Li2FeCoP2 [P-4m2] | WC | ΔHf: -0.7 eV/atom
HfZrNbN₃ [P3̄m1, #164] | MACE-MPA-0 (machine-learned potential) | ΔHf: -1.5 eV/atom